DFT results

crystal	system	method	remark	result
rhombohedral perovskite LaAlO₃	La vacancy defect (Vac_La), N↑ − N↓ equivalent to 2 μB at q = -1 and 1 μB at q = -2	DD-r2SCAN	-	trap level Et − Ev (-/2-) 1.12 eV; trap depth Ec − Et (-/2-) 5.13 eV
antiferrodistortive SrTiO₃	Hg incorporated on the Ti sublattice (Hg_Ti), N↑ − N↓ equivalent to 0 μB at q = +2 and 1 μB at q = +1	HISS	one charge is never the lowest (negative U); depends on the cell's size; may include a distortion of the host itself; this method missed its lab check	trap level Et − Ev (2+/+) 1.49 eV; trap depth Ec − Et (2+/+) 2.57 eV
interstitial Ir in a-C:H (36 at.% H)	averaged over the lowest-energy site in each cell	r2SCAN+rVV10 on r2SCAN geometries	not checked against measurements; the glass is a bond-switching model; charge or spin leaves the guest in some cells; inside a band	trap level Et − Ev (+/0) -0.03 eV
atomic fluorine adsorbed on suspended monolayer 2H-WS₂ subjected to 4% equibiaxial tension	-	dielectric-dependent range-separated hybrid r2SCAN	such values missed their lab check	trap level Et − Ev (+/0) 0.72 eV; trap depth Ec − Et (+/0) 1.18 eV; ε(+1/0) − E_vac -5.44 eV; trap level Et − Ev (0/-) 1.27 eV; trap depth Ec − Et (0/-) 0.64 eV; ε(0/-1) − E_vac -4.90 eV